- cesium potassium tin oxide CsKSn2O3 (space group C2, monoclinic): PBEsol+D3 volume 23 Å³/atom
- Se2S (space group C2, monoclinic), (010) biaxial strain, ε = +2.4%: rev-vdW-DF2 computed smallest direct gap 0.814 eV
- stannite Cu2CdGeS4: PBEsol elastic Debye temperature 311.5 K
- hafnium tungsten aluminum nitride HfW2AlN4 (space group P3m1, trigonal): LDA volume 12 Å³/atom
- cubic perovskite RbCaCl3: AFQMC bulk modulus 29 GPa
- VSeBr (space group P21/m): revTPSS net moment 0.7 μB/atom
- Zn2SbBr (space group I-42d, tetragonal): PET-MAD-S 1.6 (machine-learned potential) (remark: without LO-TO splitting) top optical phonon 245 cm-1
- In2GaAsBi2 (space group Imm2, orthorhombic): r2SCAN density 6.707 g/cm³, mean distance to the nearest neighbour 2.660 Å, lattice constant a 4.496 Å, lattice constant b 13.62 Å, lattice constant c 6.405 Å, mean distance from the Bi site to its 4 nearest neighbours 2.857 Å
- GaGe2Sb (space group I-42d, tetragonal): optB88-vdW (remark: doubtful: it includes the strain energy of another functional's geometry) energy of formation 0.0 eV/atom
- yttrium scandium aluminum nitride YScAl2N4 (space group C2/m, monoclinic): PBEsol static permittivity 36
- ScPdP (space group F-43m): PBEsol elastic constant C44 62.83 GPa, Poisson's ratio (Hill average) 0.350, longitudinal speed of sound in a polycrystal 5.693 km/s, transverse speed of sound in a polycrystal 2.733 km/s, elastic Debye temperature 353.7 K
- intermetallic AgAl4 (space group R-3m, rhombohedral), uniaxial strain ∥ [11-20]: -2%: PET-OMAD-S (machine-learned potential) lowest optical phonon at the zone centre (negative if imaginary) 71.40 cm⁻¹